DFT results

At the PBEsol+U level, GdCuMnGe<sub>2</sub> (I-4m2, tetragonal) (-3.6% equibiaxial strain in (100)) shows an electronic density of states near the Fermi level (within about 0.2 eV) of 0.525 states/eV per atom, a spin polarisation of the electronic states near the Fermi level of -24.58 % and a largest local magnetic moment (spin contribution) of 6.954 Bohr magnetons.

At the GGA-PBEsol level, MgLa<sub>3</sub>Y<sub>2</sub> (P4/mmm, tetragonal) (under uniaxial strain of +0.75% in the [110] direction) shows an electronic density of states near the Fermi level (within about 0.2 eV) of 1.415 states/eV per atom, an energy difference ΔE with respect to the unstrained lattice of 0.092 meV per atom and a σ (uniaxial, tension positive) of 0.192 GPa.